Computed values

the α-cristobalite SiO$_{2}$(0 0 1) surface (5.3 Å thick film) was studied in SCAN (remark: doubtful: it includes the strain energy of another functional's geometry), where its surface energy per unit area equals 2.2 J m⁻². As measured, SiO2 (amorphous) has a mean surface energy of 0.27 J/m² (surface enthalpy).
Within r²SCAN, the L10 NiCu(1 1 0) surface (7.0 Å thick film) (remark: doubtful: it includes the strain energy of another functional's geometry) is found to have a surface energy per unit area of 2.1 J m⁻².
Within r²SCAN, the (101) surface of Bi2O2Te (I4/mmm) (11.5 Å film) (remark: doubtful: it includes the strain energy of another functional's geometry) is found to have a surface energy per unit area of 0.4 J m⁻².
the L12 Fe$_{3}$Pt(1 1 1) surface (4.3 Å thick film) was studied in GGA-PBE, where its surface energy per unit area equals 1.9 J m⁻².
the HfTiO$_{4}$(1 0 0) surface (P$\bar{4}$2$_{1}$m) (4.8 Å thick film) was studied in SevenNet-l3i5 (machine-learned potential), where its surface energy per unit area equals 0.9 J m⁻².
The (101) surface of Hf2Si (I4/mcm) (10.0 Å film) was studied in LDA, where its surface energy per unit area equals 2.5 J m⁻².
Within GGA-PBE, the Li$_{2}$MnCoAs$_{2}$(0 0 1) surface (P$\bar{4}$m2) (6.2 Å thick film) (remark: doubtful) is found to have a surface energy per unit area of 0.3 J m⁻².
Within GGA-PBE, the W$_{2}$MoSi$_{6}$(0 0 1) surface (C2/m) (8.9 Å thick film) is found to have a surface energy per unit area of 2.7 J m⁻².
The (11-20) surface of PdTeSe (P3m1) (9.8 Å film) was studied in PET-OMAD-S (machine-learned potential), where its surface energy per unit area equals 0.8 J m⁻².
the CuAu-type LiBi(1 1 0) surface (4.7 Å thick film) was studied in GGA-PBEsol (remark: doubtful), where its surface energy per unit area equals 0.5 J m⁻².
Within CHGNet 0.3.0 (machine-learned potential), the MnRhP$_{4}$(1 1 0) surface (P2/m) (9.7 Å thick film) is found to have a surface energy per unit area of 0.4 J m⁻².
Within LDA, the In$_{2}$AlPAs$_{2}$(0 1 0) surface (Cm) (6.2 Å thick film) is found to have a surface energy per unit area of 0.8 J m⁻².